{"formula": "CdZn₂HgS₃Se", "sg": "P1", "xc": "HSE06", "remark": "doubtful: it includes the strain energy of another functional's geometry", "ΔH_mix relative to CdZn₃S₃Se (Cm) and CdHg₃S₃Se (Cm) [meV per atom]": 8.657}
{"formula": "Cd2ZnHg5S6Se2", "sg": "P1", "xc": "PBEsol+D3", "remark": "doubtful: it includes the strain energy of another functional's geometry", "ΔH_mix relative to CdZn₃S₃Se (Cm) and CdHg₃S₃Se (Cm) [meV per atom]": 4.126}